rhombohedral ordered AlP$_{0.5}$As$_{0.5}$ (R3m, No. 160), (10$\bar{1}$0) biaxial strain, ε = -1.6%
functional: r²SCAN
calculated band-gap energy: 1.57 eV